DFT results

β-Si3N4, silver in an interstitial position, total spin moment of 0 μB in the +1 charge state and 1 μB in the 0 charge state; HSE; configuration coordinate displacement ΔQ for the +1/0 transition 1.21 amu^½ Å; largest atomic displacement between the +1 and 0 charge states 0.14 Å
the reaction SiHCl* → SiCl* + H* on Co/Si-terminated CoSi(100); harmonic transition-state theory on r2SCAN+rVV10//rev-vdW-DF2 (remark: the same calculation in rev-vdW-DF2 missed its lab check on barriers; the slab's lower magnetic state isn't used); decadic logarithm of the forward rate coefficient in s⁻¹ at 200 °C 11.2; decadic logarithm of the forward rate coefficient in s⁻¹ at 300 °C 11.6; decadic logarithm of the forward rate coefficient in s⁻¹ at 400 °C 11.9; log10 k_b (s⁻¹ per site, unit coverages) at 300 °C 12.7